At the rev-vdW-DF2 level, Al adatom overlayer on Mo(321) (slab cell with a surface area of 1.11 nm²) (remark: lies above a mixture of thinner and denser layers in rev-vdW-DF2) shows a Φ(θ = 11.7 nm⁻²) of 4.55 eV, a layer-averaged Bader charge of the adsorbates at a surface density of 11.7 nm⁻² of 0.29 e, a Φ(θ = 12.6 nm⁻²) of 4.56 eV, a layer-averaged Bader charge of the adsorbates at a surface density of 12.6 nm⁻² of 0.28 e, a Φ(θ = 14.4 nm⁻²) of 4.52 eV and a layer-averaged Bader charge of the adsorbates at a surface density of 14.4 nm⁻² of 0.26 e. At the rev-vdW-DF2 level, N(CH3)3(ads) on Al3Sc(111), mixed Al–Sc termination (slab cell with a surface area of 1.16 nm²) shows a Φ(θ = 3.4 nm⁻²) of 2.56 eV and a layer-averaged Bader charge of the adsorbates at a surface density of 3.4 nm⁻² of -0.10 e.